Simulation summary

[DFT-r2SCAN] orthorhombic VAs (vanadium arsenide) (space group No. 63), neutral vacancy on the As sublattice (v_As), μ_As at the As-rich limit: formation energy = 3.5 eV
[DFT-HSE06] Ca3Mn2O6 (space group I4/mmm), (001) surface, ending in O over Ca, from the bulk band edges: electron affinity = 2.6 eV
[PBE0] wurtzite BeO (space group P63mc), vacancy of Be next to a vacancy of O: transition level above valence band (+2/+1) = 1.04 eV, transition level above valence band (+1/0) = 1.71 eV, transition level above valence band (0/-1) = 5.90 eV, transition level above valence band (-1/-2) = 6.25 eV
[r2SCAN+rVV10] tetragonal Cd2GeSiAs4 (space group No. 82): nearest neighbours (Si–As) = 2.36 Å, nearest neighbours (Ge–As) = 2.44 Å, nearest neighbours (Cd–As) = 2.63 Å
[r2SCAN with HSE06 band edges] orthorhombic bismuth metasilicate (space group No. 36), vacancy on the O sublattice (V_O), Wyckoff site 8b, x = 0.25, y = 0.49, z = 0.22, growth conditions minimizing the defect formation energy (remark: further charges may be stable): formation energy with Fermi level at valence band top (charge +2) = -3.51 eV, formation energy with Fermi level at valence band top (charge +1) = -0.77 eV, formation energy with Fermi level at valence band top (charge 0) = 1.63 eV
[r2SCAN with HSE06 band edges] zinc-blende cadmium sulphide (space group No. 216), substitutional N impurity at the S site (N_S): unpaired electrons (charge +3) = 2, unpaired electrons (charge +2) = 1, unpaired electrons (charge +1) = 0.00, unpaired electrons (charge 0) = 1, unpaired electrons (charge -1) = 0.00
[r2SCAN with HSE06 band edges] wurtzite aluminum nitride (space group No. 186), substitutional Mg impurity at the Al site (Mg_Al), at the chemical potential limit most favorable to the defect (remark: further charges may be stable): formation energy with Fermi level at valence band top (charge 0) = 2.25 eV, formation energy with Fermi level at valence band top (charge -1) = 3.25 eV
[r2SCAN+rVV10] rhombohedral CrP2S6 (space group No. 146): exfoliation energy = 17.3 meV/Å², exfoliation energy = 57 meV/atom, exfoliation energy from a better stacking = 17.9 meV/Å², layer work function = 6.54 eV
[DFT-r2SCAN] (111)-oriented tetragonal Au2PdIn surface (space group No. 123), terminated by Au2PdIn over Au2PdIn: outer atoms move out from slab middle (Pd) = -0.16 Å, outer atoms move out from slab middle (Au) = 0.04 Å, outer atoms move out from slab middle (In) = 0.22 Å
[r2SCAN+rVV10 with HSE06 band edges] trigonal HgCdTe2 (space group No. 156), Te-on-Hg antisite (Te_Hg) (remark: further charges may be stable): unpaired electrons (charge +2) = 0.00, unpaired electrons (charge +1) = 1, unpaired electrons (charge 0) = 0.00
[DFT-r2SCAN] rhombohedral ZnPdF6 (space group No. 148): nearest neighbours (Pd–F) = 1.92 Å, nearest neighbours (Zn–F) = 2.01 Å
[r2SCAN with HSE06 band edges] β-lithium orthotantalate, vacancy on the O sublattice (V_O), 8f (0.2, 0.12, 0.37), growth conditions giving the lowest defect formation energy (remark: further charges may be stable): formation energy with Fermi level in mid gap = 0.01 eV